First-principles data

HSE06 + transition-state theory with a kT/h prefactor predicts that a Si dangling bond (backed by three C) near the interface of SiO2 on the polar faces of 4H-SiC (model 3) (0.6 Å into the 4H-SiC from interface 1, the Si face, (0001), of 4H-SiC against SiO2, total charge 0, reaction: Si• + HF → Si-F + H) (remark: one path at one site in one model; the released atom ends up bonded, not free; not checked against measurements) has a log10 of the zero-point-corrected forward rate per second (at 125 °C) of 0.1, a log10 of the zero-point-corrected forward rate per second (at 400 °C) of 5.6, a log10 of the zero-point-corrected reverse rate per second (at 125 °C) of -33.2 and a log10 of the zero-point-corrected reverse rate per second (at 400 °C) of -14.1.

r²SCAN+rVV10 + transition-state theory with a kT/h prefactor gives V_O near the interface of SiO₂ on Si₀.₇₅Ge₀.₂₅(110), Si₀.₇₅Ge₀.₂₅ lattice-matched in plane to Si (0.1 Å into the Si0.75Ge0.25 from interface 1, total charge 0, reaction: Si-Si + H2 → Si-H + H-Si) (remark: one path at one site in one model; not checked against measurements) a log10 of the zero-point-corrected forward rate per second (at 125 °C) of -15.4, a log10 of the zero-point-corrected forward rate per second (at 400 °C) of -3.6, a log10 of the zero-point-corrected reverse rate per second (at 125 °C) of -16.7 and a log10 of the zero-point-corrected reverse rate per second (at 400 °C) of -4.4.